At the PBEsol at r²SCAN's lattice level, a H–S defect pair (H<sub>i</sub>–S<sub>Si</sub>) in diamond cubic silicon in No. 227 (charge +1, C3v symmetry, local vibrational mode: the highest of 2, mainly a stretch of Si-H) shows an ω<sub>harm</sub> (64-site cell, 1 k-point) of 1795 1/cm.
According to r²SCAN+rVV10, the band of the N-H stretch of hydrogen-bonded NH bonded to two Si (the higher in wavenumber of 2 such; one mode per cell) at the reacting site after the step N-H* + SiMe3Cl → N-SiMe2Cl* + CH4 on β-Si<sub>3</sub>N<sub>4</sub>(0001) covered with NH<sub>2</sub> (6.0 nm⁻²) and NH (6.0 nm⁻²) (slab model with a cell area of 1.5 nm²) (remark: such values missed their lab check in r2SCAN+rVV10; the product may have lower forms) has a harmonic frequency of 3319 1/cm and a ν̃_harm with H replaced by ²H of 2425 1/cm.
According to r²SCAN+rVV10, the band of the rock of CH3 bonded to N (mixed with the antisymmetric deformation of CH3 bonded to N; the highest in wavenumber of 3 such; 2 modes per cell) at the reacting site before the step O-H* + O-Hf(C5H5)(NMe2)2* → (O)2Hf(C5H5)(NMe2)* + HNMe2 (earlier: HfCp(NMe2)3 binds at O-H and loses NMe2 as HNMe2) on amorphous SiO<sub>2</sub> with 4.1 OH/nm² (slab model with a cell area of 1.5 nm²) (remark: such values missed their lab check in r2SCAN+rVV10; one small patch, and a learned potential made the glass) has a mean harmonic wavenumber weighted by IR intensity of 1274 1/cm.
At the HSE06 at r²SCAN's lattice level, a H–Ca defect pair (H<sub>i</sub>–Ca<sub>Hf</sub>) in baddeleyite-type hafnium oxide (charge -1, C1 symmetry, local vibrational mode: the 3rd highest of 3, a bend or wag of H across its bond to O) (remark: may lie within the host's longitudinal optical band) shows a harmonic vibrational frequency of 839 1/cm.